Simulation summary

Q: What does r2SCAN meta-GGA give for La₃ZnGa₂ (space group P4/mmm)?
A: The electrons per atom (filled shells, La 5d) is 2.3, the band centre from the Fermi level (filled shells, La 5d) is -1.73 eV, the electrons per atom (filled shells, La 4f) is 0.2, the band centre from the Fermi level (filled shells, La 4f) is -0.90 eV, the electrons per atom (filled shells, Zn 3d) is 9.9 and the band centre from the Fermi level (filled shells, Zn 3d) is -7.17 eV.

Task: estimate the r2SCAN meta-GGA result for Ce2Si7 (space group Cmmm).
Answer: electrons per atom (filled shells, Ce 5d) 2.6, band centre from the Fermi level (filled shells, Ce 5d) -3.55 eV, electrons per atom (filled shells, Ce 4f) 1.2, band centre from the Fermi level (filled shells, Ce 4f) -0.69 eV, electrons per atom (filled shells, Si 3p) 2.6 and band centre from the Fermi level (filled shells, Si 3p) -4.13 eV

Q: What does r2SCAN+rVV10 give for AgCrTe₂ (space group R3m)?
A: The electrons per atom (filled shells, Ag 4d) is 9.9, the band centre from the valence band top (filled shells, Ag 4d) is -4.60 eV, the electrons per atom (filled shells, Cr 3d) is 4.8, the band centre from the valence band top (filled shells, Cr 3d) is -2.57 eV, the electrons per atom (filled shells, Te 5s) is 1.8 and the band centre from the valence band top (filled shells, Te 5s) is -11.71 eV.

Task: estimate the r2SCAN meta-GGA result for W₂Rh₅Pt (space group Amm2).
Answer: electrons per atom (filled shells, W 5d) 4.7, band centre from the Fermi level (filled shells, W 5d) -3.66 eV, electrons per atom (filled shells, Rh 4d) 8.2, band centre from the Fermi level (filled shells, Rh 4d) -3.40 eV, electrons per atom (filled shells, Pt 5d) 8.8 and band centre from the Fermi level (filled shells, Pt 5d) -4.59 eV

Q: What does r2SCAN meta-GGA give for La₂MnScS₆ (space group P2₁/c)?
A: The electrons per atom (filled shells, La 5d) is 1.7, the electrons per atom (filled shells, La 4f) is 0.2, the band centre from the valence band top (filled shells, La 4f) is -1.76 eV, the electrons per atom (filled shells, Mn 3d) is 5.3, the band centre from the valence band top (filled shells, Mn 3d) is -3.31 eV and the electrons per atom (filled shells, Sc 3d) is 1.6.

Q: What does r2SCAN meta-GGA give for NiGe₂P₃ (space group Imm2)?
A: The electrons per atom (filled shells, Ni 3d) is 8.9, the band centre from the Fermi level (filled shells, Ni 3d) is -2.16 eV, the electrons per atom (filled shells, Ge 4s) is 1.3, the band centre from the Fermi level (filled shells, Ge 4s) is -9.84 eV, the electrons per atom (filled shells, Ge 4p) is 2.4 and the electrons per atom (filled shells, P 3p) is 3.6.

Q: What does r2SCAN+rVV10 give for RbRuH₂Cl₈ (space group P1̄)?
A: The electrons per atom (filled shells, Cl 3p) is 5.3 and the band centre from the valence band top (filled shells, Cl 3p) is -1.69 eV.

Task: estimate the r2SCAN meta-GGA result for Ba2Pd4InGe (space group P-3m1).
Answer: electrons per atom (filled shells, Ba 5p) 6.0, band centre from the Fermi level (filled shells, Ba 5p) -13.87 eV, electrons per atom (filled shells, Pd 4d) 9.5, band centre from the Fermi level (filled shells, Pd 4d) -2.96 eV, electrons per atom (filled shells, In 5s) 1.3 and band centre from the Fermi level (filled shells, In 5s) -5.95 eV

Task: estimate the r2SCAN+rVV10 result for NH₄Mg(HSO₄)(SO₄)·2H₂O (space group P1̄).
Answer: electrons per atom (filled shells, N 2p) 4.2, band centre from the valence band top (filled shells, N 2p) -6.55 eV, electrons per atom (filled shells, H 1s) 0.4, band centre from the valence band top (filled shells, H 1s) -6.87 eV, electrons per atom (filled shells, S 3p) 1.2 and band centre from the valence band top (filled shells, S 3p) -6.01 eV

Q: What does r2SCAN+rVV10 give for C16H14MnN8 (space group P21/c)?
A: The electrons per atom (filled shells, Mn 3d) is 5.2, the band centre from the valence band top (filled shells, Mn 3d) is -1.95 eV, the electrons per atom (filled shells, C 2p) is 2.5, the band centre from the valence band top (filled shells, C 2p) is -5.79 eV, the electrons per atom (filled shells, N 2p) is 3.4 and the band centre from the valence band top (filled shells, N 2p) is -4.77 eV.

Q: What does r2SCAN meta-GGA give for double perovskite Gd₂MgIrO₆?
A: The electrons per atom (filled shells, Gd 5d) is 1.2, the band centre from the valence band top (filled shells, Gd 5d) is -4.41 eV, the electrons per atom (filled shells, Gd 4f) is 7.1, the band centre from the valence band top (filled shells, Gd 4f) is -3.93 eV, the electrons per atom (filled shells, Ir 5d) is 6.7 and the band centre from the valence band top (filled shells, Ir 5d) is -3.59 eV.

Task: estimate the r2SCAN+U result for Fe3OF5 (space group Pmn21).
Answer: electrons per atom (filled shells, Fe 3d) 6.0, band centre from the valence band top (filled shells, Fe 3d) -4.69 eV, electrons per atom (filled shells, O 2p) 5.2, band centre from the valence band top (filled shells, O 2p) -3.93 eV, electrons per atom (filled shells, F 2p) 5.7 and band centre from the valence band top (filled shells, F 2p) -5.85 eV

Task: estimate the r2SCAN+rVV10 result for KTl2RhCl6 (space group P21/c).
Answer: electrons per atom (filled shells, K 3p) 6.0, band centre from the valence band top (filled shells, K 3p) -12.65 eV, electrons per atom (filled shells, Tl 6s) 1.9, band centre from the valence band top (filled shells, Tl 6s) -3.52 eV, electrons per atom (filled shells, Tl 6p) 0.8 and electrons per atom (filled shells, Rh 4d) 7.6

Q: What does r2SCAN+rVV10 give for RbLiGe₂Cl₆ (space group C2/c)?
A: The electrons per atom (filled shells, Rb 4p) is 6.0, the band centre from the valence band top (filled shells, Rb 4p) is -9.52 eV, the electrons per atom (filled shells, Ge 4s) is 1.8, the band centre from the valence band top (filled shells, Ge 4s) is -5.24 eV, the electrons per atom (filled shells, Ge 4p) is 1.7 and the electrons per atom (filled shells, Cl 3p) is 5.5.

Q: What does r2SCAN meta-GGA give for Ca₈PtAu₂ (space group C2/m)?
A: The electrons per atom (filled shells, Pt 5d) is 9.6, the band centre from the Fermi level (filled shells, Pt 5d) is -3.41 eV, the electrons per atom (filled shells, Au 5d) is 9.9 and the band centre from the Fermi level (filled shells, Au 5d) is -4.95 eV.

Q: What does r2SCAN meta-GGA give for Cs₂AgLuF₆ (space group Fm3̄m)?
A: The electrons per atom (filled shells, Cs 5p) is 5.9, the band centre from the valence band top (filled shells, Cs 5p) is -6.95 eV, the electrons per atom (filled shells, Ag 4d) is 10, the band centre from the valence band top (filled shells, Ag 4d) is -0.69 eV, the electrons per atom (filled shells, Lu 5d) is 1.1 and the band centre from the valence band top (filled shells, Lu 5d) is -4.24 eV.

Q: What does r2SCAN meta-GGA give for Tb₉Sb₅O₅ (space group P4/n)?
A: The electrons per atom (filled shells, Tb 5d) is 1.8, the band centre from the Fermi level (filled shells, Tb 5d) is -4.13 eV, the electrons per atom (filled shells, Sb 5s) is 1.5, the band centre from the Fermi level (filled shells, Sb 5s) is -9.92 eV, the electrons per atom (filled shells, Sb 5p) is 3.9 and the band centre from the Fermi level (filled shells, Sb 5p) is -2.95 eV.

Q: What does r2SCAN+rVV10 give for HgAuAsS3 (space group Cc)?
A: The electrons per atom (filled shells, As 4p) is 2.8, the electrons per atom (filled shells, S 3p) is 4.6 and the band centre from the valence band top (filled shells, S 3p) is -3.19 eV.

Task: estimate the r2SCAN meta-GGA result for W₂Rh₉Zn (space group P4/mmm).
Answer: electrons per atom (filled shells, W 5d) 4.7, band centre from the Fermi level (filled shells, W 5d) -3.63 eV, electrons per atom (filled shells, Rh 4d) 8.2, band centre from the Fermi level (filled shells, Rh 4d) -3.07 eV, electrons per atom (filled shells, Zn 3d) 10 and band centre from the Fermi level (filled shells, Zn 3d) -7.00 eV

Task: estimate the r2SCAN meta-GGA result for Sc₂Zn₃Sn (space group Fmmm).
Answer: electrons per atom (filled shells, Sn 5p) 3.7 and band centre from the Fermi level (filled shells, Sn 5p) -3.08 eV

Q: What does r2SCAN meta-GGA give for Hf₄CO (space group P2₁/c)?
A: The electrons per atom (filled shells, Hf 5d) is 2.8, the band centre from the Fermi level (filled shells, Hf 5d) is -2.21 eV, the electrons per atom (filled shells, C 2p) is 3.3, the band centre from the Fermi level (filled shells, C 2p) is -3.71 eV, the electrons per atom (filled shells, O 2p) is 4.8 and the band centre from the Fermi level (filled shells, O 2p) is -7.41 eV.

Task: estimate the r2SCAN meta-GGA result for Dy₃Ni₁₃B₂ (space group P6/mmm).
Answer: electrons per atom (filled shells, Dy 5d) 2.3, band centre from the Fermi level (filled shells, Dy 5d) -2.97 eV, electrons per atom (filled shells, Ni 3d) 8.8, band centre from the Fermi level (filled shells, Ni 3d) -2.09 eV, electrons per atom (filled shells, B 2p) 2.7 and band centre from the Fermi level (filled shells, B 2p) -4.50 eV

Q: What does r2SCAN meta-GGA give for La₅InGe₂ (space group I4/mcm)?
A: The electrons per atom (filled shells, La 5d) is 2.0, the band centre from the Fermi level (filled shells, La 5d) is -1.52 eV, the electrons per atom (filled shells, La 4f) is 0.1, the band centre from the Fermi level (filled shells, La 4f) is -1.07 eV, the electrons per atom (filled shells, In 5s) is 1.2 and the band centre from the Fermi level (filled shells, In 5s) is -5.16 eV.

Task: estimate the r2SCAN meta-GGA result for Sc₂Pd₅Si₃ (space group Cmc2₁).
Answer: electrons per atom (filled shells, Sc 3d) 1.8, band centre from the Fermi level (filled shells, Sc 3d) -2.34 eV, electrons per atom (filled shells, Pd 4d) 9.3, band centre from the Fermi level (filled shells, Pd 4d) -3.89 eV, electrons per atom (filled shells, Si 3p) 3.0 and band centre from the Fermi level (filled shells, Si 3p) -3.77 eV